* zinc monoxide, N_O, charge +2, spin 1/2, about Cs symmetry, nucleus: O with 1 N at 1.36 Å and 1 Zn at 2.00 Å, 1.36 Å from the atom with the most spin: HSE06 (remark: this charge is never the stable one) ¹⁷O A_iso -35.9 MHz, electron–nuclear dipolar coupling constant T for ¹⁷O (A∥ = A_iso + 2T) -61.2 MHz, ¹⁷O NQCC -10.9 MHz, asymmetry of the EFG tensor 0.77, spin density integrated over the atom's Voronoi cell 0.351 electrons, atomic s spin population ρs (PAW sphere) 0.007 electrons
* gaseous hydrogen peroxide (H2O2), O atom (bonded to H and O; one of 2 alike), isolated molecule: r²SCAN+rVV10 O–H bond length 0.97 Å, O-O bond distance 1.45 Å
* free-standing (011) slab of monoclinic (P21/c) Hf0.5Zr0.5O2 with 8 cation layers, Hf and Zr in alternate planes, with 2 H2O taken up on each face per 38 Å² cell: r²SCAN+rVV10 (remark: not checked against measurements; sensitive to the arrangement of H) average bond length of 3-fold cation-coordinated OH at the termination with the lower vacuum level 2.27 Å, avg. Bader charge of 3-fold cation-coordinated OH on the slab face with lower E_vac -0.70 e
* amorphous indium gallium zinc oxide with an atomic ratio of In:Ga:Zn = 2:1:1, O atom (bonded to 3 In and 1 Zn; 3.59 Å from the defect) at an O vacancy (charge 0; the missing O was bonded to 2 In and 2 Zn; nearest metals Zn at 1.6 Å, Zn at 1.9 Å, In at 2.1 Å, In at 2.5 Å and Ga at 3.4 Å): HSE06 on r²SCAN geometries (remark: such values missed their lab check; a learned potential made the glass) ¹⁷O NMR quadrupolar coupling parameter C_Q 3.88 MHz
* the gas-phase dissociative ionization e⁻ + InCl3(CO) → InCl3 + CO⁺ + 2 e⁻: r²SCAN-D4//ωB97X-D3(BJ) (remark: not checked against measurements) minimum energy thermochemically required for the reaction at 0 K 14.21 eV
* amorphous In-Ga-O with In:Ga = 3:1, In atom (bonded to 5 O and 1 H; to 6 O without the defect; 1.94 Å from the defect) at an O vacancy holding two H (charge 0; as two H on metals; the missing O was bonded to 1 In and 2 Ga; nearest metals Ga at 1.9 Å, Ga at 2.0 Å, In at 2.3 Å, In at 3.2 Å and Ga at 3.2 Å): r²SCAN (remark: such values missed their lab check, which had only other elements; a learned potential made the glass) ¹¹⁵In quadrupolar coupling constant C_Q -169 MHz, asymmetry ηQ of the quadrupole coupling tensor 0.84
* transition state for HCl + SiH(NH2)3 → H2 + SiCl(NH2)3 in the gas phase, singlet path; second reactant: a molecular model of a hydride on nitride; surface modeled: silicon nitride: ωB97X-D3(BJ) imaginary frequency ν‡ (absolute value) 547 cm⁻¹, H–Si distance for the extra bond between the two reactants 1.85 Å, Mayer bond order of the additional H–Si bond between the two reactants 0.18, Hirshfeld fragment charge (first reactant) -0.27 e
* an isolated pair of neutral Cd and Tl atoms, lowest electronic state found, relative to the separate atoms: scalar-relativistic CCSD(T) (remark: not checked against measurements; lacks spin-orbit coupling, which matters here) interaction energy at a separation of 1.2 Å 144.6 eV, interaction energy at a separation of 1.3 Å 94.62 eV, interaction energy at a separation of 1.4 Å 62.06 eV, interaction energy at a separation of 1.5 Å 40.96 eV, interaction energy at a separation of 1.6 Å 27.00 eV, interaction energy at a separation of 1.8 Å 11.68 eV
* Ni substituting for one Co atom at a depth of 2.1 Å in Al/Co-terminated CoAl(110): rev-vdW-DF2 (remark: this method missed its lab check on pure metals) substitution energy (Ni taken from ferromagnetic solid Ni, Co returned to ferromagnetic solid Co) -0.23 eV, energy of segregation from the corresponding site 4.1 Å deep to this site (negative if favorable) -0.20 eV
* S substituting for Si at the coincidence interface of Pnma NiSi(010) with two sheets of graphene, substituting on the most open Si site, one solute atom per 1.13 nm², matched at 4:21 surface cells, rotated by 12.6°, graphene strained by 2.4% and 1%: r²SCAN+rVV10 (remark: not checked against measurements; an idealized interface, with no sites tried inside the graphene) E_seg relative to a substitutional site in bulk NiSi (negative if bound) -1.95 eV
* disilicon dinitride oxide (Cmc2_1), Cu_Si, charge 0, spin 3/2, about C1 symmetry, nucleus: O with 1 Si at 1.60 Å and 1 Cu at 1.81 Å, 1.81 Å from the atom with the most spin: r²SCAN on HSE06 geometries (remark: in a test radical the isotropic part was over 25% off the all-electron value) ¹⁷O A_iso -17.8 MHz, electron–nuclear dipolar coupling constant T for ¹⁷O (A∥ = A_iso + 2T) 5.64 MHz
* (110) surface of ZnF2, reaction Zn* + 2 F* + CH3OH(g) → Zn vacancy + ZnF(OCH3)(g) + HF(g) at a top Zn atom (originally bonded to 5 F), 1.65 nm² cell: HSE06-D3(BJ)//r²SCAN+rVV10 (remark: r2SCAN+rVV10 missed its lab check on which materials etch) ΔE_rxn per atom removed (overall reaction) 3.95 eV
* a free-standing (100) film of 3 cation layers cut from polar orthorhombic (Pmn21) HfO2, indexed on a 3.4 × 5.1 × 3.8 Å cell, bare: PBEsol on r²SCAN+rVV10 geometries (remark: not checked against measurements) polymorph energy of the bulk from which the slab was cut, measured from the monoclinic (P21/c) bulk 115.1 meV per cation
* SiMe2Cl2 adsorbed on α-cristobalite SiO2(101) with 4.9 single silanols per nm², coverage 0.61 per nm², intact: ωB97M-V//r²SCAN+rVV10 (remark: the same calculation in r2SCAN+rVV10 missed its lab check) binding energy to the surface (negative if bound) -0.55 eV
* a shorted capacitor of polar (Pca21) ZrO2 (001) between WSi2(110) electrodes, 8 cation planes thick, tetragonal WSi2 strained to fit the film, abrupt single-domain model, polarization counted from cubic fluorite, planes counted from the interface that the polarization points away from: r²SCAN+rVV10 (remark: not checked against measurements; the electrode is strained by up to 7.2%) layer-averaged cation Bader charge (cation layer 1) 2.59 e, layer-averaged cation Bader charge (cation layer 2) 2.68 e, layer-averaged cation Bader charge (cation layer 3) 2.68 e, layer-averaged cation Bader charge (cation layer 4) 2.68 e, layer-averaged cation Bader charge (cation layer 5) 2.68 e, layer-averaged cation Bader charge (cation layer 6) 2.68 e
* Lu+Ta co-substituted ZrO2 with the tetragonal P42/nmc structure (cation-site fractions: 12.5% Lu, 12.5% Ta), stress-free, one quasi-random Zr24Lu4Ta4O64 cell: r²SCAN+rVV10 (remark: this method missed its lab check) average low-frequency dielectric constant at constant strain 36.4, ε_min^S (static, smallest principal value) 22.4, middle principal static relative permittivity at fixed strain 43.1, ε_max^S (static, largest principal value) 43.7
* pristine aluminum (111) substrate, F atom (in F5Mo; bonded to Mo) of the adsorbed product of the step MoF6 → MoF5* + F*, coverage 0.91 per nm²: r²SCAN ΔSCF on r²SCAN+rVV10 geometries (remark: its lab check passed, but had no case like this; the product may have lower forms; a charge-transfer final state, so the main line may lie higher) F 1s core-electron binding energy (CEBE) from EF on a scale anchored to one measured line 683.22 eV
* Ge(110), with one H on each top Ge atom, etch step (*Ge)(*GeH)2GeH + H2O(g) → (*GeH)2GeH(OH) + *GeH (H2O breaking the Ge-Ge back bond), 1.36 nm² cell: r²SCAN+rVV10 (remark: this method missed its lab check on barriers; a higher saddle may lie on the way; the saddle covers only a later part of the step; the saddle covers only part of the step) backward activation energy Ea,b 0.65 eV
* bare non-crystalline InGaZnO4, C atom (bonded to 3 H and N; one of 8 alike) of intact adsorbed Hf(NMe2)4, coverage 0.86 per nm²: PBEsol ΔSCF on r²SCAN+rVV10 geometries (remark: its lab check passed, but had no case like this; one small patch, and a learned potential made the glass; partly dissociated, with a bond stretched by over 18%) C 1s XPS peak position on a binding-energy scale zeroed at the adsorbate-free surface's vacuum level and calibrated with one measured line 291.44 eV
* Ti2InC (P6_3/mmc): LAK (remark: not checked against measurements) SF, summed over both spins 15.6 Å⁻², average carrier speed at the Fermi level 5.55 ×10⁵ m/s, density of states at the Fermi level 0.270 states/(eV atom)
* Al-for-Co substitution at the Σ11 (113)[1-10] symmetric tilt grain boundary in cubic fluorite-type CoSi2, one solute atom per 0.94 nm²: r²SCAN (remark: not checked against measurements; the host has moments that may be an artifact; the fracture surfaces are metastable) Rice-Wang change in cleavage work per impurity atom (negative when embrittling), impurity left in place on cleavage -1.27 eV, change in work of separation per area, solute retained at the site exposed by cleavage -0.22 J/m^2, surface segregation energy from a substitutional site in bulk CoSi2, solute left at its as-cleaved site (negative if bound) -2.16 eV
* N interstitial in an Ru(0001)/amorphous HfO2/Ru(0001) stack, 1.0 Å from the electrode's outer plane at interface 1, 10.5×10¹³ per cm²: r²SCAN (remark: one site in one model; not checked against measurements) E_f(EF,electrode) relative to molecular N2 -1.42 eV
* gas-phase electron-impact dissociative ionization e + PtCl2 → PtCl⁺ + Cl + 2e: ωB97M-V//ωB97X-D3(BJ) (remark: not checked against measurements) minimum energy thermochemically required for the reaction at 0 K 12.90 eV
* MoBr* + H* -> Mo* + HBr* on molybdenum(110): optB88-vdW//rev-vdW-DF2 (remark: the same calculation in rev-vdW-DF2 missed its lab check; only an estimate, as no saddle converged; the top lies below the separated reactants or products) activation barrier with respect to the separately adsorbed reactants 1.85 eV